Calculated properties

InGaZnO4 (amorphous, low density, 5.24 g/cm³), Zn atom (bonded to 4 O; 2.97 Å from the defect) at an O vacancy (charge +2; the missing O was bonded to 2 Ga and 1 Zn; nearest metals Ga at 1.8 Å, Ga at 2.0 Å, Zn at 2.3 Å, Zn at 3.0 Å and Zn at 3.7 Å)
functional: r2SCAN
remark: not checked against measurements; a learned potential made the glass; includes a lasting rearrangement of the glass; without the cell's charged background, about 0.2 eV higher per unit of positive charge; with the core hole its sign may differ
initial-state Zn 1s binding energy relative to the average for zinc in the defect-free film: 0.44 eV
Zn 1s binding energy shift without final-state effects, relative to the same atom in the absence of the defect: 0.26 eV